DFT results

Crystal, Symmetry, Theory, Hill-averaged shear modulus G_H [GPa], Young's modulus E in the Hill approximation [GPa], Isotropic Poisson ratio (VRH), Longitudinal sound velocity v_l (polycrystalline) [km/s], Polycrystalline shear wave velocity [km/s], Debye temperature (elastic) [K]
Hf₈Ir₄As₃P, Cm, PET-OMat-S (machine-learned potential), 64.53, 168.9, 0.309, 4.143, 2.178, 273.1
Mn₃Pd₂Ni, Imma, PET-OMat-S (machine-learned potential), 39.71, 107.1, 0.349, 4.485, 2.161, 298.7